Calculated properties

BaSe₂F₁₀ in No. 15
functional: r2SCAN+rVV10 shifted to the HSE06 gap
index of refraction at 4° to the a-axis for a wavelength of 589 nm: 1.59
n_b(589 nm): 1.66
n(589 nm) nearly ⊥ ab: 1.70

DyAl in Pm-3m
functional: DFT (r2SCAN)
E_f: -0.45 eV per atom

Sc5MnCu4 in P4/mmm
functional: DFT (r2SCAN)
unscreened plasma frequency: 3.58 eV
v_F,rms: 3.71 ×10⁵ m/s
ρλ: 15.7 ×10⁻¹⁶ Ω m²
smallest principal plasma frequency: 1.83 eV
maximum Drude plasma frequency: 4.19 eV
resistivity scaling figure of merit ρλ for the best axis: 11.8 ×10⁻¹⁶ Ω m²

CdUO4 in Cmmm
functional: DFT (r2SCAN)
elastic constant C44: 28.6 GPa
elastic constant C55: 62.6 GPa
elastic constant C66: 14.0 GPa

La₂AuO₂ in No. 139
functional: DFT (r2SCAN)
optical dielectric constant (real part, 633 nm): 4.2
Im(ε) at 633 nm: 1.0

K₂AsS₃ in No. 12
functional: r2SCAN+rVV10
E_above_hull: 33 meV/atom
cohesive energy: 3.29 eV per atom
density ρ: 2.30 g/cm³

RbLaGe(CN₂)₄ in No. 82
functional: r2SCAN shifted to the HSE06 gap
refractive index in the long-wavelength limit: 1.79
high-frequency dielectric constant: 3.21
589 nm refractive index: 1.83
long-wavelength birefringence: 0.229
refractive-index anisotropy at 589 nm: 0.251
Abbe number: 31

Na4U3NpN8 in R-3m
functional: DFT (r2SCAN)
volume: 15.0 Å^3/atom